PBEsol run on MgZn3O4 [P3m1], +2.4% biaxial strain in the (11-20) plane, other dimensions held finished: E_strain = 12.26 meV per atom, mean in-plane normal stress in the tension-positive convention = 6.631 GPa